DFT results

Co2Zn2Ga (P4/mbm), (100) surface, 11.8 Å film; r²SCAN (remark: doubtful); surface energy: 1.52 J/m2
Cu₃AgNi (R3m), (112̄0) slab, film 5.2 angstroms in thickness; EAM (force field); surface energy: 1.46 J/m2
orthorhombic VLaO₃, (100) slab, film 8.2 angstroms in thickness; PET-OMat-S (machine-learned potential) (remark: not the ground state); surface energy: 1.10 J/m2
AuInSb (P3m1), (11-20) surface, 10.1 Å film; SOGGA (remark: doubtful: it includes the strain energy of another functional's geometry); surface energy: 0.73 J/m2
Zr4CrZn3 (P4/mmm), (110) surface, 9.3 Å film; LDA (remark: doubtful: it includes the strain energy of another functional's geometry); surface energy: 2.20 J/m2
Sn₂Al₃RuSc₃ (P6̄2m), (101̄0) slab, film 12.0 angstroms in thickness; vdW-DF-cx (remark: doubtful: it includes the strain energy of another functional's geometry); surface energy: 1.40 J/m2
CdSb₂ (P3̄m1), (0001) slab, film 11.0 angstroms in thickness; HSE06 (remark: doubtful: it includes the strain energy of another functional's geometry); surface energy: 0.89 J/m2
Sc5CoNi4 (P4/mmm), (110) surface, 6.6 Å film; MACE-MPA-0 (machine-learned potential); surface energy: 1.29 J/m2
LuPO4 (I41/a), (001) surface, 11.0 Å film; SevenNet-0+D3(BJ) (machine-learned potential); surface energy: 1.02 J/m2
ReBaF₆ (R3̄m), (112̄0) slab, film 7.5 angstroms in thickness; HSE06; surface energy: 0.18 J/m2
GdKTe₂ (R3̄m), (112̄0) slab, film 8.9 angstroms in thickness; SevenNet-0+D3(BJ) (machine-learned potential); surface energy: 0.65 J/m2
Ag7Cu2 (C2/m), (100) surface, 13.0 Å film; r²SCAN; surface energy: 1.26 J/m2
FeMn₃ (P6₃/mmc), (101̄0) slab, film 12.7 angstroms in thickness; MACE-MPA-0 (machine-learned potential); surface energy: 2.98 J/m2
Mo₄W₄Ta (I4/mmm), (100) slab, film 9.5 angstroms in thickness; HSE06 (remark: doubtful: it includes the strain energy of another functional's geometry); surface energy: 4.08 J/m2
Ni₃V (Pmmn), (100) slab, film 4.0 angstroms in thickness; HSE06 (remark: doubtful: it includes the strain energy of another functional's geometry); surface energy: 2.34 J/m2
Ag₂ThBa₂Se₅ (C2/m), (010) slab, film 8.7 angstroms in thickness; PBEsol; surface energy: 0.64 J/m2
ordered CdSn₀.₅Ge₀.₅As₂ (I4̄2m), (100) slab, film 14.7 angstroms in thickness; r2SCAN+D3(BJ)-ATM (remark: doubtful: it includes the strain energy of another functional's geometry); surface energy: 0.78 J/m2
Sn₂Al₃CoLa₃ (P6̄2m), (101̄0) slab, film 12.8 angstroms in thickness; PBEsol; surface energy: 0.95 J/m2
SrCu3 (R-3m), (11-20) surface, 4.2 Å film; MACE-MPA-0 (machine-learned potential); surface energy: 0.87 J/m2
Mg2Y3Sc (P4/mmm), (101) surface, 13.9 Å film; LDA (remark: doubtful: it includes the strain energy of another functional's geometry); surface energy: 1.12 J/m2
Ru2CuAl3 (P4/mmm), (101) surface, 11.4 Å film; HSE06 (remark: doubtful: it includes the strain energy of another functional's geometry); surface energy: 2.70 J/m2
ZnHg₂Se₃ (P3m1), (112̄0) slab, film 10.5 angstroms in thickness; r²SCAN; surface energy: 0.21 J/m2
Ni₃Pt₄Fe₂ (C2/m), (100) slab, film 7.8 angstroms in thickness; r²SCAN; surface energy: 2.05 J/m2
K2Pd3Te4 (Fmmm), (001) surface, 6.7 Å film; optB88-vdW; surface energy: 0.20 J/m2